Computed values

- ordered Sr0.5Ca1.5Sn (Pmc2_1, no. 26): DFT-r2SCAN rate of change of the band gap with pressure -65.1 meV/GPa, calculated band-gap deformation potential dE_g/d ln V 2.10 eV, calculated V(∂E_g^dir/∂V) 2.10 eV, bulk modulus B 32.3 GPa
- RhPt2Zn4 intermetallic (I4/mmm, no. 139): DFT-r2SCAN optical reflectivity R at 450 nm 56 %, optical reflectivity R at 550 nm 57 %, optical reflectivity R at 633 nm 60 %, optical reflectivity R at 650 nm 60 %
- SrCuMnS3 (strontium copper manganese sulfide) (P2_1/m, no. 11): DFT-r2SCAN Cu 3d orbital occupancy per atom 9.7, DOS-weighted average of E − E_F over occupied Cu 3d states -2.41 eV, Mn 3d orbital occupancy per atom 5.2, DOS-weighted average of E − E_F over occupied Mn 3d states -3.48 eV, S 3p orbital occupancy per atom 5.1, DOS-weighted average of E − E_F over occupied S 3p states -3.36 eV
- CsRb(SH)2 (Pm, no. 6): r2SCAN+rVV10 shifted to the HSE06 gap RI at 589 nm (vibration direction 27° from a) 1.72, index of refraction at 589 nm for light polarized 14° from the c-axis 1.74, refractive index for 589 nm light polarised parallel to the b-axis 1.74